DFT results

With ωB97M-V//r2SCAN+rVV10, we obtain for the reaction O-H* + GaMe3 → O-GaMe2* + CH4 (GaMe3 = trimethylgallium) at a full inhibitor layer of aniline (bound by aniline + OH* → C6H6N* + H2O; 4.2 per nm²), less one molecule per cell, on a-HfO₂ (6.7 OH/nm²) (supercell area of 1.19 nm²) (remark: not checked against measurements; one patch of a glass that a learned potential made) a transition-state energy (relative to the separated reactants) of -0.18 eV, an activation barrier (from the adsorbed state) of 0.59 eV, a shift of the transition-state energy by the inhibitor (inhibited less uninhibited surface, each at its best site) of 0.19 eV, a reaction energy (from the separated reactants to the adsorbed products) of -2.12 eV and a reaction energy (from the separated reactants to the separated products) of -1.93 eV. With r2SCAN+rVV10, we obtain for the reaction Mo(CO)6 → Mo(CO)5* + CO* at a full inhibitor layer of hexanethiol (bound by HexSH → C6H13S* + ½ H2; 5.9 per nm²) on clean (110) facet of Mo (supercell area of 1.54 nm²) (remark: not checked against measurements; a structure isn't fully relaxed; the inhibitors move aside, over an unknown barrier; the top may be a constrained point on the way into the layer) a transition-state energy (relative to the separated reactants) of 4.54 eV and a shift of the transition-state energy by the inhibitor (inhibited less uninhibited surface, each at its best site) of 9.85 eV.